{"compound": "pristine tungsten (110) substrate", "system": "surface W atom (bonded to 10 W, and to F of the adsorbate; level with the adsorbate-free surface's top heavy atom; one of 2 alike) beside reacted hexafluorobutadiene (split into 3 × F (on W) and C4F3 (on W)), coverage = 0.88/nm2", "method": "RPBE ΔSCF on r²SCAN+rVV10 geometries", "remark": "its lab check passed, but had no case like this; other products may be lower", "W 4f7/2 XPS peak position on a Fermi-referenced binding-energy scale calibrated with one measured line [eV]": 31.35, "E_B(W 4f7/2) − E_B(substrate W 4f7/2) [eV]": -0.04}